compound; space group; system; method; remark; result
one Se atom on free-standing single-layer 1H-WS2 with an opposite-face S divacancy of minimal separation; -; -; r2SCAN+rVV10; barely checked against measurements; "binding energy (at its deepest site, against the free atom, positive if bound) 5.05 eV; energy relative to an adatom on the pristine sheet (at its deepest site) -3.70 eV"
am-Ga2O3; -; "O atom (neighbours Ga at 1.81 Å (which has 4 O), Ga at 1.83 Å (4 O), Ga at 1.90 Å (3 O); 3.01 Å from the defect) at an O vacancy with one H 2.6 Å away (charge -1; as H on metal; the missing O was bonded to 4 Ga; the metals nearest to the vacant site are Ga at 1.5 Å, Ga at 1.8 Å, Ga at 2.3 Å, Ga at 2.3 Å and Ga at 3.3 Å)"; LAK ΔSCF on r2SCAN geometries; "not checked against measurements; a learned potential made the glass; metals trap two of the electrons; without the cell's charged background, about 0.2 eV higher per unit of positive charge"; core-level O 1s binding-energy shift (relative to its element's mean in the defect-free film) -0.13 eV
fragmentation of surface-bound SiI3OCH(CH3)2 into surface-bound CH3CH(CH3)O and SiI3 on the Si-terminated (021) plane of C49-type TiSi2 (a shortest, b longest); -; -; harmonic transition-state theory on RPBE//rev-vdW-DF2; "only an estimate, as no saddle converged; further bonds break past the saddle"; log10 of the reaction probability per collision from the gas (300 °C) -15.8
rhodium (Rh); Fm-3m; (111) cleavage through a layer of substitutional Te on Rh sites, Γ_Te = 4.0 nm⁻² (1 per 4 primitive 2D cells), cell charge q = 0, cleaved between atomic planes spaced by 2.19 Å; RPBE on rescaled r2SCAN geometries; the same calculation in r2SCAN missed its lab check; "change in the relaxed work of separation per Te atom (its segregation energy from the crystal to the new surface, negative if it embrittles) -1.76 eV; relative change in the relaxed work of separation (from the pure crystal's) -29.9 %"
YAG (YAG); -; substitutional cerium on the aluminum site (Ce_Al), site 16a, first shell 6 × O at 1.92 Å on average, μi = μi(elemental); r2SCAN with HSE06 band edges; "not converged with the cell's size; not checked against measurements"; "formation energy with Fermi level in mid gap 0.71 eV; most stable charge with Fermi level in mid gap 1 e"
monoclinic hafnium oxide; -; tin–lithium complex (Sn_Hf–Li_i), charge -1, atom: Li with 4 O at 1.83 to 1.98 Å, 4 Hf at 2.49 to 2.84 Å and 1 Sn at 2.65 Å, part of the defect; DFT (r2SCAN); -; Bader charge of Li (ground state) 0.82 e
adsorbate-free rutile-type TiO2(110); -; ordered monolayer of the alcohol C18H38O (R-OH → RO* + H*, R = octadecyl, H* on a surface anion), molecular coverage 2.61 nm⁻², 1 per periodic cell; r2SCAN+rVV10 on rev-vdW-DF2 geometries; "not checked against measurements; sensitive to the slab's thickness"; reaction energy per molecule (from the uncoated surface and the gas, negative if favourable) -2.71 eV
aqueous cleavage of the Si-O bond of Si(OCH3)2(CH2OC(O)(CH2CH2CH3))-OCH3 by acid hydrolysis with H3O⁺; -; 3 extra explicit H2O, [etchant] = 1 M, associative pathway; ωB97M-V/C-PCM//B3LYP-D4; "this method missed its lab check; probably too high, as the hydronium must stay beside the bond"; Gibbs energy of the product complex relative to the separated reactants (25 °C) 25.5 kJ/mol
amorphous indium gallium zinc oxide with an atomic ratio of In:Ga:Zn = 2:1:3; -; "Zn atom (bonded to 4 O; 3.64 Å from the defect) at interstitial H (charge -1; as a hydroxyl; nearest metals Zn at 2.4 Å, Ga at 2.4 Å, In at 2.6 Å, In at 2.8 Å and Zn at 3.0 Å)"; HSE06 on r2SCAN geometries; "such values missed their lab check; a learned potential made the glass; metals trap two of the electrons, and in HSE06 such forms are almost never as stable as charge +1; the sign means little, as η is near 1"; quadrupole coupling C_Q of ⁶⁷Zn -21.0 MHz
silicon carbodiimide nitride (Si2CN4); Aea2; substitutional erbium on the silicon site (Er_Si); hybrid DFT (HSE06); "a further charge may be stable; not checked against measurements"; "highest stable charge 3 e; lowest stable charge -1 e"
reaction in which H2O2 oxidises the Ge–Ge bond of the germanium model fragment Ge(GeH3)3-GeH3 in an aqueous medium; -; concerted oxidation with 3 additional explicit waters, etchant concentration 1 mol L⁻¹; r2SCAN-D4/SMD//B3LYP-D4; this method missed its lab check; Gibbs energy of the transition state relative to the separated reactants (2 Ge-O bonds form, Ge-Ge breaks and O-O breaks, 25 °C) 138.8 kJ/mol
cubic diamond (carbon); -; boron–boron complex (B_C–B_C), charge -1, spin 1/2, about D3d symmetry, nucleus: C with 4 C at 1.54 Å, 4.95 Å from the atom with the most spin, mean of 6 alike; PBEsol on HSE06 geometries; -; "isotropic ¹³C hyperfine coupling a 1.60 MHz; axial ¹³C hyperfine coupling b (A∥ = a + 2b) 0.64 MHz; net spin on the atom (in its Voronoi cell) 0.004 electrons"
crystalline BAs (F-43m) containing 3.12 Be_B impurities per hundred B sites (1.1×10²¹ cm⁻³); -; periodic dopants in the neutral charge state, lattice vectors of the r2SCAN-relaxed undoped host, spin-orbit effects omitted; TASK on r2SCAN geometries; not checked against measurements; Fermi level below the valence band edge (undoped host with as many holes in jellium) 0.440 eV
germanium (Ge); Fd-3m; substitutional Hf on the Ge site at the Lomer dislocation core, Burgers vector 1/2⟨110⟩, line along ⟨110⟩, glide plane (001), core structure: 5/7 ring, one defect per 16.1 Å of line; HSE06 on r2SCAN geometries; "the same calculation in r2SCAN missed its lab check in Si; may be much too strong, as the cell's other dislocations add to the shear; an electronic state is unsure; the crystal between the cell's cores is strongly sheared"; binding energy to the dislocation (positive if they attract, charge 0) 1.36 eV
WSi2 (C11b), (103)[010] symmetric tilt GB, Ru on Si site; -; areal solute density 1/1.00 nm⁻²; DFT (r2SCAN); "not checked against measurements; the solute relaxes over 1 Å off that site"; segregation energy from a substitutional site in bulk WSi2 (negative if bound) (most stable site) -2.13 eV
distorted, bare (100) slab of cubic TaN; -; "C atom (bonded to 3 H and Ga, and to Ta of the surface; one of 2 alike) of intact adsorbed GaMe3, at a coverage of 0.65/nm²"; r2SCAN on r2SCAN+rVV10 geometries; "the thin slab distorts; the surface is metastable, as it has a lower form"; "Bader charge of C (ground state) -0.47 e; Bader charge of C (with the core hole, counting its charge) -1.26 e; adsorbate's gain of Bader electrons with the core hole (which overstates the charge transfer) 0.40"
the reaction AlH2(N(CH3)2)* → AlH2* + N(CH3)2* on Al/Cu-terminated η2-CuAl(001) (axes b < c < a); -; -; rev-vdW-DF2; -; "Al-N distance in the transition state (breaking bond) 3.32 Å; magnitude of the transition state's imaginary frequency (rigid slab) 20 cm-1; zero-point correction to the forward barrier -0.06 eV"
Σ99 (771)[1-10] symmetric tilt grain boundary in rock-salt MgO; -; -; DFT (r2SCAN); "a lower structure may exist; may depend on the cell's size"; "shortest Mg-Mg distance 2.52 Å; shortest Mg-O distance 1.95 Å; shortest O-O distance 2.57 Å"
additional germanium atom in the amorphous TiO2 matrix; -; charge: +4, configurational average over supercells; DFT (r2SCAN); "not checked against measurements; a learned potential made the glass; a lower path may be missing"; barrier to migrate 10 Å from its lowest site 2.88 eV
bare TiN(100) slab; -; one impact of a neutral 5 eV O atom, incidence along the surface normal, lateral distance 1.08 Å to an N at the top and 1.12 Å to a Ti 0.2 Å below the top, slab temperature 0 K; RPBE on r2SCAN geometries; "not checked against measurements; one trajectory, not a mean"; lasting energy change (of the relaxed slab holding the O and whatever left it, at rest, over the untouched slab and the free projectile) -5.77 eV
CH3CH(CH3)OH on the Ru(0001) surface at a 2,4-dimethylpentadienyl precoverage of 1.3 nm⁻²; -; 1.59 nm² cell, dmpd: 2,4-dimethylpentadienyl; rev-vdW-DF2; "this method missed its lab check on clean surfaces; the clean surface's cell may differ in width"; change in adsorption energy from the clean surface (positive if weaker) 0.15 eV
gallium phosphide (GaP); -; vacancy–hydrogen complex (V_P–H_i), charge -1, spin 1/2, about Cs symmetry, nucleus: Ga with 1 H at 1.59 Å and 3 P at 2.35 to 2.38 Å, 3.75 Å from the atom with the most spin; PBEsol on HSE06 geometries; -; net spin on the atom (in its Voronoi cell) 0.032 electrons
antipolar orthorhombic (Pbca) ZrO2 doped with 6.25 cat.% Ga, charge-compensated by oxygen vacancies on 1.56% of the O sites; -; in-plane lattice fixed to the polar phase's (001) plane at +3% biaxial strain, most stable orientation of this phase, one Zr30Ga2O63 special quasirandom structure; DFT (PBEsol); not checked against measurements; calculated band gap (counting any defect levels) 3.49 eV
monoclinic As2Se3; P21/c; Re on As's site, on the 4e site with 3 Se neighbours at a mean 2.43 Å, with the pure elements as reservoirs; hybrid DFT (HSE06); "a lower state may be missing; a hybrid suits this metal reservoir poorly; not checked against measurements"; "formation energy with Fermi level in mid gap 1.96 eV; most stable charge with Fermi level in mid gap 0.00 e; formation energy with Fermi level at valence band top (charge +2) 0.96 eV; formation energy with Fermi level at valence band top (charge +1) 1.20 eV; formation energy with Fermi level at valence band top (charge 0) 1.96 eV; formation energy with Fermi level at valence band top (charge -1) 3.27 eV"
non-crystalline Ga-Zn oxide of metal composition Ga:Zn = 1:1; -; "O atom (bonded to 2 Ga and 1 Zn; 3.34 Å from the defect) at interstitial H (charge -1; as a hydroxyl; nearest metals Zn at 2.2 Å, Zn at 2.5 Å, Ga at 2.7 Å, Ga at 2.8 Å and Ga at 3.0 Å)"; DFT (r2SCAN); "such values missed their lab check; a learned potential made the glass; metals trap two of the electrons; the sign means little, as η is near 1"; "quadrupole coupling C_Q of ¹⁷O -3.95 MHz; field-gradient asymmetry η 0.93"
gaseous RuF2Cl2; -; name: dichlorodifluororuthenium; binary-encounter-Bethe (BEB) theory on G0W0 levels//ωB97X-D3(BJ); "not checked against measurements; a ground state's spin is unsure"; "total electron-impact ionization cross section at 12 eV 0.145 Å²; total electron-impact ionization cross section at 15 eV 1.21 Å²; total electron-impact ionization cross section at 20 eV 4.15 Å²; total electron-impact ionization cross section at 30 eV 8.44 Å²; total electron-impact ionization cross section at 50 eV 12.3 Å²; total electron-impact ionization cross section at 70 eV 13.5 Å²"
aluminum nitride (AlN); -; substitutional manganese on the aluminum site (Mn_Al), charge -1, spin 5/2, about C3v symmetry, nucleus: N with 3 Al at 1.84 to 1.85 Å and 1 Mn at 2.08 Å, 2.08 Å from the atom with the most spin; PBEsol on HSE06 geometries; -; "isotropic ¹⁴N hyperfine coupling a 0.98 MHz; axial ¹⁴N hyperfine coupling b (A∥ = a + 2b) 0.28 MHz; quadrupole coupling eQVzz/h of ¹⁴N 0.13 MHz; net spin on the atom (in its Voronoi cell) 0.098 electrons"
an O vacancy in amorphous In-Sc oxide (In:Sc = 5:1); -; -; hybrid DFT (HSE06); "a learned potential made the glass; not checked against measurements; the RPA puts such levels lower in energy; leaves out sites that trap nothing; at some sites another trap is over 1 eV lower"; "standard deviation over sites of the transition level (+2/0) 0.50 eV; standard deviation over sites of the transition level (+2/0, after any downhill hop at each charge) 0.34 eV; standard deviation over sites of the transition level (+2/0, with both charges kept at one site) 0.30 eV"
surface step CoH(PF3)4(ads) → CoH(PF3)3(ads) + PF3(ads) on Co/Si-terminated CoSi(100) with a preadsorbed CH3 coverage of 5.1 nm⁻²; -; supercell area of 1.56 nm²; optB88-vdW//rev-vdW-DF2; "the same calculation in rev-vdW-DF2 missed its lab check on clean surfaces' barriers; only an estimate, as no saddle converged; the clean surface's value is doubtful"; energy of the transition state less that on the clean surface, both relative to the gas 0.81 eV
iridium (Ir); Fm-3m; Al_Ir–F_Ir pair (with F off-center), cell with 108 lattice sites, actual separation 4.41 Å, nominal site separation 4.72 Å, 1 bridging host atom, F 3-fold coordinated to Ir; DFT (r2SCAN); "this method missed its lab check on indium's pairs in Cu and Ag; may include binding to the vacancy beside F"; binding energy (positive if they attract) 0.072 eV
single Nb adatom at a square-microfacet (A-type) step on the Al(111) surface; -; -; transition-state theory on r2SCAN+rVV10; "this method missed its lab check on barriers; the adatom is metastable, as it's lower once it enters or rearranges the surface; functionals disagree on its spin; only a scale, as the barrier is under 3 kT"; "rate per path of hopping on the terrace (250 °C) 1.3e+11 s⁻¹; rate per path of hopping on the terrace (400 °C) 2.5e+11 s⁻¹"
N dangling bond (backed by two Si) with Se in place of the N near the interface of Si3N4 on the polar faces of Al0.25Ga0.75N; -; 1.8 Å deep in a-Si3N4 on N-face Al0.25Ga0.75N (000-1), interface 2; TASK; "one site in one model; one charge is only metastable; the glass itself may hold the carrier; the same calculation in HSE06 missed its lab check"; transition level above valence band of Al0.25Ga0.75N (+2/+1) -0.04 eV